{"formula": "K₃O₆RbSSe", "sg": "P3m1", "xc": "r2SCAN+D3(BJ)", "effective mass of electrons [m_e]": 1.81}
{"formula": "Mg₂O₇Sb₂", "sg": "C2/m", "xc": "r²SCAN", "effective mass of electrons [m_e]": 0.37}
{"formula": "BaMgTe₂", "sg": "R3̄m", "xc": "PBEsol", "effective mass of electrons [m_e]": 0.37}
{"formula": "CsH₂O₃PS", "sg": "Cm", "xc": "r²SCAN", "effective mass of electrons [m_e]": 0.43}